| Crystal | Symmetry | Case | Method | Calculated energy band gap [eV] | measured |
|---|---|---|---|---|---|
| AlNa2H5 | P4/mmm | - | DFT-PBEsol | 1.68 | - |
| Al8Y3Ca | R3m | - | OFR2 | 0.00 | - |
| Ni2UGe2 | I4/mmm | +1% biaxial strain in the (100) plane | DFT-HSE06 | 0.00 | unstrained Ni2UGe2 (ThCr2Si2 type, I4/mmm): band gap = 0 eV (a metal, no gap) |
| SnSi5N8 | Pm | +6.75% shear strain between [010] and [001] | GW (G₀W₀@r2SCAN) | 5.04 | - |
| SnTe2 | Pa-3 | +3% biaxial strain in the (111) plane | r2SCAN+SOC | 0.00 | - |
| AlLuZnTe4 | I-4 | - | DFT-HSE06 | 2.57 | - |
| Pb2Ca | R-3m | - | DFT-PBEsol | 0.00 | - |
| ZnHg2MgTe4 | P-4m2 | +1% uniaxial strain along [001] | DD-RSH-CAM | 1.29 | - |